- an O vacancy with added 2 H near the interface of amorphous Al2O3 on amorphous SiO2, 2.1 Å into the amorphous Al2O3 from interface 1: r2SCAN (remark: one site in one model; shallow levels aren't counted; the passivant doesn't stay bonded at the defect) stable charge with the Fermi level at the VBM of amorphous Al2O3 4 e, stable charge with the Fermi level at the CBM of amorphous Al2O3 0.00 e